Within DFT-HSE06, a (11$\bar{2}$0)-oriented trigonal TiSi$_2$C$_3$ surface in P3m1 (4.7-Å-thick slab) is found to have a theoretical band gap of 0.40 eV. The (001) surface of FeAs4 in C2/m (9.3 Å film) was studied in DFT (LDA), where its theoretical band gap equals 0.00 eV. Within GW (G0W0 from r2SCAN), a free-standing 2D crystal of rhombohedral InNbO$_3$ in R$\bar{3}$ (1-layer-thick film) is found to have a theoretical band gap of 4.84 eV. a (11$\bar{2}$0)-oriented rhombohedral PtNi$_2$Si$_4$ surface in R$\bar{3}$m (9.2-Å-thick slab) was studied in SCAN+rVV10, where its theoretical band gap equals 0.00 eV. Within DFT-HSE06, a free-standing 2D crystal of triclinic CoSb$_2$O$_3$Br$_2$ in P$\bar{1}$ (2L) (remark: not the ground state) is found to have a theoretical band gap of 3.39 eV. A free-standing 2D crystal of orthorhombic Sn$_2$Se$_3$Te in Pmn2$_1$ (1-layer-thick film) was studied in BEEF-vdW (remark: doubtful: the gap is so narrow that the bands may be crossed or inverted), where its theoretical band gap equals 0.12 eV. rhombohedral MgZr$_2$N in R3m was studied in r2SCAN+rVV10, where its theoretical band gap equals 0.00 eV. Within DFT-HSE06, monoclinic Na$_3$Li$_2$RuO$_4$ in C2 is found to have a theoretical band gap of 3.06 eV. monoclinic calcium monoaluminate (CaAl$_2$O$_4$) in P2$_1$/m was studied in HSEsol, where its theoretical band gap equals 6.77 eV. Within DFT-HSE06, tetragonal CaAl$_4$ in I4/mmm is found to have a theoretical band gap of 0.00 eV. Within DFT-r2SCAN, tetragonal Ti$_2$Pd$_2$GaSb in I$\bar{4}$2d is found to have a theoretical band gap of 0.66 eV. Within DFT-HSE06, rhombohedral NiSnSb in R$\bar{3}$m is found to have a theoretical band gap of 0.00 eV. Within DFT-PBEsol, orthorhombic SnSi$_4$C$_2$Ge$_3$ in Imm2 is found to have a theoretical band gap of 0.00 eV. Within DFT-r2SCAN, a (0 1 0)-oriented monoclinic Ag$_2$TeS$_3$ surface in Cc (5.7-Å-thick slab) is found to have a theoretical band gap of 1.90 eV. Within HISS, Zr2CrTi2Mn in Cmcm (remark: doubtful: it relaxed to a cell whose proportions differ from the given one's by over 8%) is found to have a theoretical band gap of 0.00 eV. monoclinic In$_3$GaBP$_2$As$_3$ in C2 was studied in DFT-HSE06, where its theoretical band gap equals 0.96 eV. CoNi2Sn4 in C2/m was studied in HSEsol+SOC, where its theoretical band gap equals 0.00 eV. monoclinic CsAuC$_2$ in C2/m was studied in DFT-HSE06, where its theoretical band gap equals 2.91 eV. Within r2SCAN+rVV10, a (1 1 0)-oriented tetragonal TiMoN surface in I4$_1$md (5.9-Å-thick slab) is found to have a theoretical band gap of 0.00 eV. The (100) surface of SrMg2InGe in I4mm (4.5 Å film) was studied in DFT-HSE06, where its theoretical band gap equals 0.00 eV. A (111) film of Fr2WBr6 (about 12 Å thick (on the ordered crystal's own axes), with Cl for the outermost Br) was studied in DFT-PBEsol, where its theoretical band gap equals 0.00 eV. Within DFT-HSE06, monoclinic Mg$_4$In$_3$Ga$_2$ in C2/m is found to have a theoretical band gap of 0.00 eV. Hf3Ti2Se8Te2 in Cm was studied in r2SCAN+D3(BJ), where its theoretical band gap equals 0.00 eV. A free-standing 2D crystal of monoclinic MnSnSe$_4$ in C2/m (1-layer-thick film) was studied in DFT-HSE06 (remark: doubtful), where its theoretical band gap equals 0.53 eV. Within DFT-HSE06, hexagonal TiMoSi in P$\bar{6}$2m is found to have a theoretical band gap of 0.00 eV. monoclinic As$_4$Se$_3$SBr$_4$ in Cm was studied in HSE06+D3, where its theoretical band gap equals 1.76 eV. Within SOGGA, TaRuRh2 in Cmcm is found to have a theoretical band gap of 0.00 eV. Within HISS, a (1 0 0) slab of orthorhombic gadolinium sesquitelluride (Gd$_2$Te$_3$) in Pnma (11.9-Å-thick slab) is found to have a theoretical band gap of 1.17 eV. Within rVV10, a free-standing 2D crystal of monoclinic ZrSnS$_4$ in C2/m (1-layer-thick film) is found to have a theoretical band gap of 1.29 eV. Within DFT-HSE06, orthorhombic Ta$_{11}$Nb in Cmmm is found to have a theoretical band gap of 0.00 eV. Within DFT-HSE06, Sr4Pd8BiSb3 in Fmm2 is found to have a theoretical band gap of 0.00 eV. Within HISS, the (010) surface of Y4CoAg in C2/c (12.1 Å film) is found to have a theoretical band gap of 0.00 eV.